First-principles data

According to PBEsol+DMFT, Sc₂HfNiCu₂Al₃ in Amm2 has a largest persistent d-electron local moment in the paramagnet of 0.029 μB, a largest unscreened (instantaneous) d-shell local moment of 0.968 μB and an effective mass enhancement of 1.019.

At the PBEsol+DMFT level, NbCu₇ in Fm3̄m (+1.6% biaxial strain in the (001) plane) shows a largest persistent d-electron local moment in the paramagnet of 1.087 μB, a largest unscreened (instantaneous) d-shell local moment of 2.038 μB and an effective mass enhancement of 1.637.

According to PBEsol+DMFT, LaCr₂Si₂ in I4/mmm (+1.6% uniaxial strain along [110]) has a largest persistent d-electron local moment in the paramagnet of 2.533 μB and a largest unscreened (instantaneous) d-shell local moment of 3.091 μB.

According to PBEsol+DMFT, YCo2Si2 in I4/mmm (at 10 GPa) has a largest persistent d-electron local moment in the paramagnet of 0.115 μB, a largest unscreened (instantaneous) d-shell local moment of 1.356 μB and an effective mass enhancement of 1.214.

At the PBEsol+DMFT level, TiWCo₄Ag₂ in P4̄m2 shows a largest persistent d-electron local moment in the paramagnet of 0.112 μB, a largest unscreened (instantaneous) d-shell local moment of 1.626 μB and an effective mass enhancement of 1.240.

At the PBEsol+DMFT level, 1T-NbS₂ (-1% uniaxial strain along [0001]) shows a largest persistent d-electron local moment in the paramagnet of 0.161 μB, a largest unscreened (instantaneous) d-shell local moment of 1.674 μB and an effective mass enhancement of 1.113.

According to PBEsol+DMFT, Mg2VSb3 in Cmc21 (on the lattice of Mg2PSb3) has a largest persistent d-electron local moment in the paramagnet of 2.769 μB and a largest unscreened (instantaneous) d-shell local moment of 3.074 μB.

According to PBEsol+DMFT, VGe₂ in P6₂22 (-1% biaxial strain in the (0001) plane) has a largest persistent d-electron local moment in the paramagnet of 0.298 μB, a largest unscreened (instantaneous) d-shell local moment of 1.902 μB and an effective mass enhancement of 1.296.

At the PBEsol+DMFT level, Mn2Li5Ga in Pbam (remark: doubtful: the cells may differ in a second way, such as a distortion that only some of them made, so their differences needn't come from the stated change) shows a largest persistent d-electron local moment in the paramagnet of 3.593 μB and a largest unscreened (instantaneous) d-shell local moment of 3.695 μB.

At the PBEsol+DMFT level, TiRuBi₂O₈ in Amm2 shows a largest persistent d-electron local moment in the paramagnet of 0.499 μB, a largest unscreened (instantaneous) d-shell local moment of 1.753 μB and an effective mass enhancement of 1.285.

At the PBEsol+DMFT level, Sn₂TiTe₂Se₄ in C2/m (-2% biaxial strain in the (001) plane) shows a largest persistent d-electron local moment in the paramagnet of 0.100 μB, a largest unscreened (instantaneous) d-shell local moment of 1.453 μB and an effective mass enhancement of 1.045.

According to PBEsol+DMFT, Hf₄NbMoSe₆Te₆ in P1 has a largest persistent d-electron local moment in the paramagnet of 0.855 μB and a largest unscreened (instantaneous) d-shell local moment of 1.951 μB.

At the PBEsol+DMFT level, FeCo₂Ru₅ in Cmmm (remark: not the ground state) shows a largest persistent d-electron local moment in the paramagnet of 1.211 μB, a largest unscreened (instantaneous) d-shell local moment of 2.164 μB and an effective mass enhancement of 1.664.

According to PBEsol+DMFT, Ba₂SrMnO₆ in Fm3̄m has a largest persistent d-electron local moment in the paramagnet of 1.313 μB, a largest unscreened (instantaneous) d-shell local moment of 2.163 μB and an effective mass enhancement of 1.828.

According to PBEsol+DMFT, AgCuO₂ in P2₁/c has a largest persistent d-electron local moment in the paramagnet of 0.089 μB, a largest unscreened (instantaneous) d-shell local moment of 0.801 μB and an effective mass enhancement of 1.111.

At the PBEsol+DMFT level, WFeRu₆ in P4/mmm (+2.25% shear strain between [001] and [110]) (remark: not the ground state) shows a largest persistent d-electron local moment in the paramagnet of 1.173 μB, a largest unscreened (instantaneous) d-shell local moment of 2.160 μB and an effective mass enhancement of 1.622.

According to PBEsol+DMFT, VRhAuZn in I-4m2 has a largest persistent d-electron local moment in the paramagnet of 1.733 μB, a largest unscreened (instantaneous) d-shell local moment of 2.462 μB and an effective mass enhancement of 2.924.

At the PBEsol+DMFT level, Mn₂CuC in R3̄m (on the lattice of Mn2ZnC) shows a largest persistent d-electron local moment in the paramagnet of 2.346 μB and a largest unscreened (instantaneous) d-shell local moment of 2.846 μB.

According to PBEsol+DMFT, Hf₂CrMn in Fm3̄m (-3% uniaxial strain along [111], other dimensions held) has a largest persistent d-electron local moment in the paramagnet of 1.687 μB, a largest unscreened (instantaneous) d-shell local moment of 2.476 μB and an effective mass enhancement of 2.436.

At the PBEsol+DMFT level, FeNi₂Al₄ in I4/mmm shows a largest persistent d-electron local moment in the paramagnet of 0.572 μB, a largest unscreened (instantaneous) d-shell local moment of 1.724 μB and an effective mass enhancement of 1.553.

At the PBEsol+DMFT level, LiMn₂Rh₃ in P4/mmm shows a largest persistent d-electron local moment in the paramagnet of 3.680 μB and a largest unscreened (instantaneous) d-shell local moment of 3.837 μB.

According to PBEsol+DMFT, AgAlTiSe₄ in I4̄ (on the lattice of AgAlSnSe4) has a largest persistent d-electron local moment in the paramagnet of 0.032 μB and a largest unscreened (instantaneous) d-shell local moment of 1.483 μB.

At the PBEsol+DMFT level, MgCo2BiO6 in R3 (-3% biaxial strain in the (0001) plane) shows a largest persistent d-electron local moment in the paramagnet of 0.424 μB, a largest unscreened (instantaneous) d-shell local moment of 1.323 μB and an effective mass enhancement of 1.363.

At the PBEsol+DMFT level, CoAu₂PdIn in P3m1 shows a largest persistent d-electron local moment in the paramagnet of 1.238 μB, a largest unscreened (instantaneous) d-shell local moment of 1.705 μB and an effective mass enhancement of 3.207.

According to PBEsol+DMFT, MnFe5CoGe in P2/m has a largest persistent d-electron local moment in the paramagnet of 2.978 μB and a largest unscreened (instantaneous) d-shell local moment of 3.282 μB.

According to PBEsol+DMFT, PdTeSe in Pmn2₁ has a largest persistent d-electron local moment in the paramagnet of 0.046 μB, a largest unscreened (instantaneous) d-shell local moment of 0.830 μB and an effective mass enhancement of 1.055.

According to PBEsol+DMFT, TiTaAl in P6₃/mmc has a largest persistent d-electron local moment in the paramagnet of 0.000 μB, a largest unscreened (instantaneous) d-shell local moment of 1.634 μB and an effective mass enhancement of 1.076.

According to PBEsol+DMFT, VNi2S6 in C2/m has a largest persistent d-electron local moment in the paramagnet of 0.754 μB, a largest unscreened (instantaneous) d-shell local moment of 1.865 μB and an effective mass enhancement of 1.478.

According to PBEsol+DMFT, ordered Zr₀.₅Ti₀.₅AsSe in Imm2 has a largest persistent d-electron local moment in the paramagnet of 0.079 μB, a largest unscreened (instantaneous) d-shell local moment of 1.563 μB and an effective mass enhancement of 1.051.

According to PBEsol+DMFT, W2MoS5Te in P3m1 has a largest persistent d-electron local moment in the paramagnet of 0.060 μB and a largest unscreened (instantaneous) d-shell local moment of 1.732 μB.

At the PBEsol+DMFT level, WTiSSe2Te in P3m1 shows a largest persistent d-electron local moment in the paramagnet of 0.119 μB, a largest unscreened (instantaneous) d-shell local moment of 1.484 μB and an effective mass enhancement of 1.075.

At the PBEsol+DMFT level, KFeO₃ in Pm3̄m (on the lattice of KOsO3) shows a largest persistent d-electron local moment in the paramagnet of 3.084 μB and a largest unscreened (instantaneous) d-shell local moment of 3.341 μB.